crystal & case & functional & remark & result \\
\hline
silicon oxycarbide (amorphous, 9 at% C, 0 at% H, model formula Si42C10O64) & reaction Si-C + HF → Si-F + H-C of one molecule with one Si-C bond, at one 1.98 Å bond picked for a low product, with the attacked Si bonded to 3 O and 1 C, and the leaving C to 4 Si at angles of 108°, 108° and 120° to the bond, in the product & r²SCAN+rVV10 & the glass is a bond-switching model & distance between the attacked Si and the leaving C 3.95 Å; distance between the attacked Si and the F of the molecule 1.60 Å; separation of the migrating hydrogen from the molecule-derived fluorine 3.86 Å; distance d(C–H) between the leaving and transferred atoms 1.10 Å \\
amorphous SiOCN (hydrogen content 11 at.%, cell composition Si40O40N18C10H14) & reaction Si-C + NH3 → Si-NH2 + H-C of one molecule with one Si-C bond, at one 1.89 Å bond picked for a low transition state, with the attacked Si bonded to 2 O, 1 N and 1 C, and the leaving C to 2 H and 2 Si at angles of 101°, 111° and 118° to the bond, in the product & r²SCAN+rVV10 & the glass is a bond-switching model & distance between the attacked Si and the leaving C 3.51 Å; distance between the attacked Si and the N of the molecule 1.71 Å; separation of the migrating hydrogen from the molecule-derived nitrogen 2.50 Å; distance d(C–H) between the leaving and transferred atoms 1.08 Å \\
amorphous organosilicate dielectric (SiCOH) with a CH2 bridge fraction of 0.25 (model composition Si32C16O48H32) & reaction Si-C + HF → Si-F + H-C of one molecule with one Si-C bond, at one 1.87 Å bond picked for a low product, with the attacked Si bonded to 2 O and 2 C, and the leaving C to 2 H and 2 Si at angles of 107°, 111° and 116° to the bond, with the molecule beside it, before it reacts & r²SCAN+rVV10 & the glass is a bond-switching model & distance between the attacked Si and the leaving C 1.87 Å; distance between the attacked Si and the F of the molecule 4.02 Å; separation of the migrating hydrogen from the molecule-derived fluorine 0.96 Å; distance d(C–H) between the leaving and transferred atoms 4.65 Å \\
a-SiCN:H with 39 at.% H (modeled as Si36N22C28H54) & reaction Si-C + H2O → Si-OH + H-C of one molecule with one Si-C bond, product state for one representative 1.9 Å Si–C bond, attacked Si initially coordinated by 1 N and 3 C, leaving C by 1 H and 3 Si at 104°, 110° and 121° to that bond & r²SCAN+rVV10 & the glass is a bond-switching model & distance between the attacked Si and the leaving C 2.69 Å; distance between the attacked Si and the O of the molecule 1.69 Å; separation of the migrating hydrogen from the molecule-derived oxygen 2.58 Å; distance d(C–H) between the leaving and transferred atoms 1.11 Å \\